DFT results

1. the reaction Mo((CH3)3CN)(N(CH3)2)* → Mo((CH3)3CN)* + N(CH3)2* on Mo(110): optB88-vdW//rev-vdW-DF2 (remark: this method puts whole depositions too far uphill; a bond is so stretched that an adsorbate may be little more than its pieces; a ligand is bound by another atom than usual) reaction energy (each species adsorbed separately) -0.11 eV